{"formula": "monoclinic DyAcPdTe3", "sg": "P21/m", "xc": "r²SCAN+rVV10", "remark": "4f levels left out", "calculated band gap in the presence of spin-orbit coupling [eV]": 0.00}
{"formula": "Sr5Pt3", "sg": "P4/ncc", "xc": "DFT (r2SCAN)", "calculated band gap in the presence of spin-orbit coupling [eV]": 0.00}
{"formula": "monoclinic Mo2Ni3Ir4", "sg": "C2/m", "xc": "DFT (r2SCAN)", "calculated band gap in the presence of spin-orbit coupling [eV]": 0.00}
{"formula": "trigonal Ba6PdPtAu", "sg": "P-31c", "xc": "DFT (r2SCAN)", "calculated band gap in the presence of spin-orbit coupling [eV]": 0.00}